DFT results

When interstitial Ti in stibnite Sb2S3 (space group Pnma) is calculated with r2SCAN+rVV10 (remark: the guest may have taken a host atom's site; this charge state isn't settled), the titanium Bader net charge at a total defect charge of 0 is 1.76 e and the titanium Bader net charge at a total defect charge of -2 is 1.75 e.